DFT results

Calculations on Ti2CdAu [P21/m] with r2SCAN yield a mean bond length at the Ti site for 9-fold coordination of 2.857 Å.